GeO2 in Fm-3m was studied in MACE-MPA-0 (machine-learned potential), where its energy relative to the rutile phase equals 560.9 meV per atom.
beta-cristobalite SiO2 in I-42d was studied in PET-OMat-S (machine-learned potential), where its energy relative to the rutile phase equals -195.2 meV per atom.